Computed values

SevenNet-l3i5 (machine-learned potential) run on TiIrO4 (Pmmm, No. 47), N-on-O substitution (N_O) (next to 1 Ir and 2 Ti), substituted fraction x = 1/16 finished: substitution energy = 3.4 eV